Q: What does G₀W₀@r2SCAN, with spin-orbit coupling where it matters, at 300 K give for Be2Si2C3 (#137)?
A: The valence-band density of states mass from G₀W₀ is 3.62 m_e.